Simulation summary

At the r²SCAN+rVV10 level, rhombohedral Al2O3(0001)/trigonal CaMg2N2(0001) shows an ideal work of separation of 2.19 J m⁻², a smallest cross-interface atomic separation of 1.84 Å and a dipole potential step across the interface of -1.29 eV.